Calculated properties

compound	symmetry	case	theory	result
LaLuF6	P2/m	on the lattice of YLuF6	GGA-PBEsol	lowest q = 0 optical phonon frequency ν_opt (minus sign if imaginary) -147.9 cm⁻¹
Mg2 O3 Zn1	P-3m1	-1% uniaxial strain along [0001]	GGA-PBEsol	lowest q = 0 optical phonon frequency ν_opt (minus sign if imaginary) 145.6 cm⁻¹; ⟨ε_∞⟩ 3.710; n_∞ (orientational average) 1.926; extraordinary minus ordinary refractive index -0.026
Rb2HfCl6	Fm-3m	on the lattice of Cs2HfCl6	GGA-PBE	lowest q = 0 optical phonon frequency ν_opt (minus sign if imaginary) -26.87 cm⁻¹
Al1 In1 O3	C2/m	-	MACE-MPA-0+D3(BJ) (machine-learned potential)	lowest q = 0 optical phonon frequency ν_opt (minus sign if imaginary) 78.51 cm⁻¹